| compound | symmetry | system | method | remark | highest optical phonon frequency at Γ [cm-1] |
|---|---|---|---|---|---|
| CaMg2Ga2 | I4/mmm | - | DFT-r2SCAN | without LO-TO splitting | 267 |
| SrCs2F4 | No. 139 | at p = 1 GPa | DFT-r2SCAN | without LO-TO splitting | 394 |
| SrPbHf2O6 | Imm2 | -2% uniaxial strain along [001] | DFT-PBEsol | without LO-TO splitting | 808 |
| ZnHgBeS3 | No. 44 | under biaxial strain of +0.75% in the (100) plane | DFT-r2SCAN | without LO-TO splitting | 537 |
| Al3Ru4W | No. 139 | uniaxial [100] strain of -1.5% | DFT-r2SCAN | without LO-TO splitting | 376 |
| GeSi5 | No. 12 | in the SnSi5 lattice | DFT-PBEsol | without LO-TO splitting | 457 |
| Zn6CdS7 | No. 160 | shear strain of +3.6% between the [11-20] and [0001] directions | Stillinger-Weber (force field) | without LO-TO splitting | 468 |
| CsCl2 | No. 12 | - | BEEF-vdW | without LO-TO splitting | 312 |